Simulation summary

According to r2SCAN+rVV10, Co5RuTe12 (C2/m) has a N(EF) with SOC of 0.54 per eV per atom.
At the DFT-r2SCAN level, Nb2WMn (Fm-3m, No. 225) shows a N(EF) with SOC of 0.62 per eV per atom and a cohesive energy with SOC of 5.82 eV/atom.